Calculated properties

1. beta-Si<sub>3</sub>N<sub>4</sub>, S<sub>N</sub> center, N site at Wyckoff 2c (3-fold axis), q = -1, without phonon–carrier scattering, defect density 1e20 cm⁻³, orientational average: HSE06 (partly with r²SCAN force constants) + T-matrix and Boltzmann transport (remark: the same calculation in r2SCAN missed its lab check on dopants that give free carriers; the defect's scattering is probably a little low; this method makes the pure crystal's conductivity far too high) added thermal resistivity at 300 K 4.9 m K/kW